Formula, Symmetry, Case, Method, Result, measured
ZrSn₂S₃Se₃, "P3m1, No. 156", +0.5% biaxial strain in the (0001) plane, r2SCAN+D3(BJ), unit-cell parameter a 3.763 Å; lattice parameter c 18.14 Å; mass density 4.938 g/cm³; avg. NN distance r_NN 2.636 Å; shortest Se–neighbor distance in the first coordination shell 2.689 Å; maximum first-shell Se–neighbour separation r_max 2.694 Å, -
ZrTa3Ga2, Fmm2, -, r2SCAN, unit-cell parameter a 5.166 Å; lattice parameter b 9.071 Å; lattice parameter c 8.953 Å; mass density 12.25 g/cm³; avg. NN distance r_NN 2.679 Å, -
Li₃MoO₃F₃, "R3, No. 146", +1% biaxial strain in the (0001) plane, r2SCAN, unit-cell parameter a 5.091 Å; lattice parameter c 13.80 Å; mass density 3.567 g/cm³; avg. NN distance r_NN 1.894 Å; shortest F–neighbor distance in the first coordination shell 1.975 Å; maximum first-shell F–neighbour separation r_max 2.132 Å, -
indium aluminum nitride (InAl₂N₃), "Imm2, No. 44", +1.2% biaxial strain in the (001) plane, r2SCAN, unit-cell parameter a 3.250 Å; lattice parameter b 9.832 Å; lattice parameter c 4.515 Å; mass density 4.852 g/cm³; avg. NN distance r_NN 1.934 Å; shortest Al–neighbor distance in the first coordination shell 1.889 Å, -
Zn₃Se₂Te, "Imm2, No. 44", -1.5% biaxial strain in the (001) plane, r2SCAN, unit-cell parameter a 4.058 Å; lattice parameter b 12.16 Å; lattice parameter c 5.900 Å; mass density 5.495 g/cm³; avg. NN distance r_NN 2.475 Å; shortest Zn–neighbor distance in the first coordination shell 2.449 Å, -
cesium sodium rhodium fluoride (Cs₂NaRhF₆), "Fm3̄m, No. 225", -, r2SCAN, unit-cell parameter a 8.727 Å; mass density 5.054 g/cm³; avg. NN distance r_NN 2.256 Å; shortest F–neighbor distance in the first coordination shell 2.002 Å; maximum first-shell F–neighbour separation r_max 2.002 Å, -
YAgSe2, C2/m, -0.5% biaxial strain in the (010) plane, r2SCAN, unit-cell parameter a 15.50 Å; lattice parameter b 4.204 Å; lattice parameter c 7.181 Å; mass density 5.649 g/cm³; avg. NN distance r_NN 2.696 Å; shortest Y–neighbor distance in the first coordination shell 2.864 Å, "unstrained YAgSe2 (orthorhombic, AgErSe2 type, P212121): density = 5.79 g/cm³ (X-ray density)"
LaCo2Ga2B, P4/mmm, -, r2SCAN, unit-cell parameter a 4.008 Å; lattice parameter c 5.649 Å; mass density 7.450 g/cm³; avg. NN distance r_NN 2.291 Å; shortest Co–neighbor distance in the first coordination shell 2.004 Å; maximum first-shell Co–neighbour separation r_max 2.004 Å, -